DFT results

InGaZnO4 in the amorphous phase, Ga atom (bonded to 4 O; 3.70 Å from the defect) at interstitial H (charge -1; as H on metal; nearest metals Zn at 1.6 Å, Zn at 1.7 Å, In at 3.2 Å, In at 3.2 Å and Ga at 3.3 Å)
functional: LAK on r2SCAN geometries
remark: such values missed their lab check; a learned potential made the glass; usually not the lowest form at this charge
quadrupole coupling C_Q of ⁷¹Ga: 23.1 MHz